Simulation summary

Formula	Symmetry	Functional	Remark	Atomic volume [Å³/atom]
tetragonal Mn3La2K2O10	I4/mmm	PBE+U	-	13
Fe2CoNi	P4/mmm	PET-OMat-S (machine-learned potential)	doubtful: it relaxed to a cell whose proportions differ from the given one's by over 8%	11